## Ba2GaO3Br in P4/nmm
MACE-MPA-0 (machine-learned potential) results
remark: doubtful: the cell is unstable against strain in DFT
arithmetic mean of the Voigt and Reuss shear moduli: 16.79 GPa
VRH-averaged elastic modulus E: 40.98 GPa
C11: 84.81 GPa
C12: 46.05 GPa
C13: 5.66 GPa
C33: 17.22 GPa

## VRuGa in P6_3/mmc, fixed VNiGa cell
PET-OMat-S (machine-learned potential) results
arithmetic mean of the Voigt and Reuss shear moduli: 40.63 GPa
VRH-averaged elastic modulus E: 116.5 GPa
C11: 460.3 GPa
C12: 313.7 GPa
C13: 152.1 GPa
C33: 474.9 GPa

## Ag2TiCl6 in R-3
PET-MAD-S 1.6+D3(BJ) (machine-learned potential) results
arithmetic mean of the Voigt and Reuss shear moduli: 9.12 GPa
VRH-averaged elastic modulus E: 24.19 GPa
C11: 35.68 GPa
C12: 20.04 GPa
C13: 14.40 GPa
C33: 40.48 GPa

## Sc8Ge4TeSe3 in R-3m, fixed Sc8Si4TeSe3 cell
PET-OMat-S (machine-learned potential) results
arithmetic mean of the Voigt and Reuss shear moduli: 41.41 GPa
VRH-averaged elastic modulus E: 105.1 GPa
C11: 122.5 GPa
C12: 46.38 GPa
C13: 55.79 GPa
C33: 123.1 GPa

## Nb6Re in R-3
PET-OMAD-S (machine-learned potential) results
arithmetic mean of the Voigt and Reuss shear moduli: 40.61 GPa
VRH-averaged elastic modulus E: 112.9 GPa
C11: 225.0 GPa
C12: 140.7 GPa
C13: 153.3 GPa
C33: 203.4 GPa

## Li2Al2SiS6 in Cc
PBEsol results
arithmetic mean of the Voigt and Reuss shear moduli: 20.27 GPa
VRH-averaged elastic modulus E: 50.72 GPa
Poisson's ratio (Voigt–Reuss–Hill average): 0.251
polycrystalline longitudinal elastic wave velocity vl: 5.306 km s⁻¹
transverse acoustic velocity vT in polycrystalline form: 3.059 km s⁻¹

## Ti2Ni4AlGa in P4/mmm
PET-OMat-S (machine-learned potential) results
arithmetic mean of the Voigt and Reuss shear moduli: 44.76 GPa
VRH-averaged elastic modulus E: 122.7 GPa
C11: 242.2 GPa
C12: 93.30 GPa
C13: 147.9 GPa
C33: 168.0 GPa

## Ba2Zr2O5 in P4/mmm
PBEsol results
arithmetic mean of the Voigt and Reuss shear moduli: 73.63 GPa
VRH-averaged elastic modulus E: 182.9 GPa
C11: 313.2 GPa
C12: 97.48 GPa
C13: 56.72 GPa
C33: 129.5 GPa